1. amorphous InGaZnO$_4$ with a low mass density of 4.75 g cm⁻³, O atom (bonded to 1 In and 2 Zn; 3.53 Å from the defect) at an O vacancy holding one H (charge -1; as H on metal; the missing O was bonded to 1 In, 1 Ga and 1 Zn; nearest metals In at 1.7 Å, Zn at 1.8 Å, Ga at 2.3 Å, In at 3.7 Å and In at 4.2 Å): DFT-r2SCAN (remark: not checked against measurements; a learned potential made the glass; metals trap two of the electrons, and in HSE06 such forms are almost never as stable as charge +1; without the cell's charged background, about 0.2 eV higher per unit of positive charge; with the core hole its sign may differ) initial-state O 1s binding-energy shift (relative to its element's mean in the defect-free film) -0.24 eV, initial-state O 1s binding-energy shift (relative to the same atom without the defect) 0.07 eV